Calculated properties

Q: What does RPBE on r2SCAN geometries give for solute Y atoms in ruthenium monoaluminide in Pm-3m, No. 221 (chemical-potential range limited by precipitation of the pure elements or by vacancies forming spontaneously, without other compounds as competing phases) (remark: the same calculation in r2SCAN missed its lab check; this route is in doubt)?
A: The equilibrium activation energy of diffusion by Ru vacancies, from its most stable site (Ru-rich) is 4.34 eV, the equilibrium activation energy of diffusion by Al vacancies, from its most stable site (Ru-rich) is 4.95 eV, the equilibrium activation energy of diffusion by Ru vacancies, from its most stable site (Al-rich) is 2.16 eV and the equilibrium activation energy of diffusion by Al vacancies, from its most stable site (Al-rich) is 7.85 eV.

Q: What does RPBE on r2SCAN geometries give for solute Na atoms in Ru-Al compound Ru2Al3 in I4/mmm, No. 139 (chemical-potential range limited by precipitation of the pure elements or by vacancies forming spontaneously, without other compounds as competing phases) (remark: the same calculation in r2SCAN missed its lab check; this route is in doubt)?
A: The equilibrium activation energy of diffusion by Ru vacancies, from its most stable site (Ru-rich) is 5.72 eV, the equilibrium activation energy of diffusion by Al vacancies, from its most stable site (Ru-rich) is 2.69 eV, the equilibrium activation energy of diffusion by Ru vacancies, from its most stable site (Al-rich) is 3.06 eV and the equilibrium activation energy of diffusion by Al vacancies, from its most stable site (Al-rich) is 5.64 eV.